Simulation summary

Crystal  Space group  Method  Lattice constant a [Å]  Lattice constant c [Å]  Density [g/cm³]  Mean distance to the nearest neighbour [Å]
NaSnP  P3m1  r2SCAN  3.890  5.875  3.725  2.714